Computed values

When rhombohedral ZnIn2Te4 in R3m is calculated with r²SCAN+rVV10, the enthalpy of formation is -0.40 eV per atom.
We ran r²SCAN+U on monoclinic Y2Mn6O9 in C2/m and found that its largest site-resolved magnetic moment is 4.18 μB, its saturation magnetization is 0.00 T and its energy advantage of parallel spin alignment over the best alternative arrangement is -59 meV per magnetic atom.
When SnTe2S6 in R-3 is calculated with r²SCAN+rVV10, the density ρ is 4.05 g/cc, the energy relative to the most stable decomposition products is 40 meV atom⁻¹ and the energy of cohesion is 3.13 eV per atom.
When CeCoGa in C2/m is calculated with r2SCAN, the total magnetic moment per atom is 0.00 μB/atom.
When monoclinic BiOsO4 in P2/c is calculated with r2SCAN, the total magnetic moment per atom is 0.00 μB/atom.
When rhombohedral CsSnCl3 in R3m is calculated with r2SCAN, the total magnetic moment per atom is 0.00 μB/atom.
When hexagonal Tb2O3 in P6322 is calculated with r2SCAN, the enthalpy of formation is -3.45 eV per atom. Experimentally, Tb2O3 (Ia-3) has a formation enthalpy of -1830.1 kJ/mol.
When hexagonal Li6Ir2Sn in P6/mmm is calculated with r2SCAN, the theoretical bandgap energy is 0.00 eV.
When trigonal Hf3Ti5Ga2Al2 in P-3m1 is calculated with r2SCAN, the density ρ is 7.63 g/cc, the energy relative to the most stable decomposition products is 41 meV atom⁻¹, the energy of cohesion is 5.01 eV per atom and the D(E_F) is 0.59 per eV per atom.
We ran r2SCAN on tetragonal YCoC in P42/mmc (spin-restricted) and found that its enthalpy of formation is -0.31 eV per atom.
We ran HSE06 on inverse spinel CuFe2O4 in Imma and found that its volume per atom is 10.6 Å³ per atom.
We ran r²SCAN+rVV10 on Na4Ge2Te5 in P-1 and found that its total magnetic moment per atom is 0.00 μB/atom.
We ran PBEsol+DMFT at 600 K with a fixed double counting, paramagnetic on Y6Co6Ni16Sn in Fm-3m (double counting: fixed, kelvin: 600) and found that its DMFT gap in the paramagnetic phase is 0.0 eV, its correlation-induced mass enhancement calculated with DMFT is 1.9, its Sommerfeld parameter γ per f.u. in dynamical mean-field theory (DMFT) is 117.1 mJ/(mol K²), its maximum persistent local moment μ_loc (one Cartesian component, paramagnetic DMFT) is 0.9 μB and its largest instantaneous local magnetic moment along one axis from DMFT is 1.60 μB.
We ran r2SCAN on orthorhombic La3BN4 in Cmc21 and found that its total magnetic moment per atom is 0.00 μB/atom.
We ran r²SCAN+U on rhombohedral Ni2MnOsO6 in R3 and found that its volume per atom is 10.2 Å³ per atom.
We ran r2SCAN on monoclinic CoMn2FeO6(OH)2 in Pm and found that its density ρ is 5.11 g/cc and its energy of cohesion is 4.68 eV per atom.